Calculated properties

Formula	Case	Theory	Remark	Shortest interfacial Zr-W bond, adsorbate Zr to substrate W [Å]
ZrCl4 adsorbed on bare tetragonal W2N(001), of the β-Mo2N type	coverage 0.68 per nm², intact	rev-vdW-DF2	the surface is metastable, as it has a lower form	2.95